{"formula": "Mo2Sb3P2", "sg": "Pmm2", "xc": "r²SCAN+rVV10", "DOS at the Fermi level [per eV per atom]": 0.49}
{"formula": "Al1 Au1", "sg": "Pnma", "xc": "r2SCAN", "DOS at the Fermi level [per eV per atom]": 0.233}
{"formula": "Au1 Sb1 Te3", "sg": "P2_1/m", "xc": "r²SCAN+rVV10", "DOS at the Fermi level [per eV per atom]": 0.56}
{"formula": "C3 Ge3 Sb2", "sg": "P3", "xc": "r²SCAN+rVV10", "DOS at the Fermi level [per eV per atom]": 0.04}
{"formula": "SrTiO2", "sg": "P4/nmm", "xc": "r²SCAN+U", "DOS at the Fermi level [per eV per atom]": 0.17}
{"formula": "YMo2N5", "sg": "Pmmn", "xc": "r2SCAN", "DOS at the Fermi level [per eV per atom]": 0.008}
{"formula": "FeNi3Al2", "sg": "P-3m1", "xc": "r2SCAN", "DOS at the Fermi level [per eV per atom]": 0.623}
{"formula": "Bi1 Cu8", "sg": "P-3", "xc": "r2SCAN", "DOS at the Fermi level [per eV per atom]": 0.29}